{"formula": "In12SeS3", "sg": "R-3m, No. 166", "xc": "r2SCAN", "mass per unit volume [g/cm^3]": 6.280, "average nearest-neighbor distance [angstrom]": 2.907, "lattice parameter a [angstrom]": 7.804, "cell parameter along the c axis [angstrom]": 23.36, "average distance from Se to its 6 nearest neighbors [angstrom]": 2.886, "average distance from S to its 6 nearest neighbors [angstrom]": 2.834}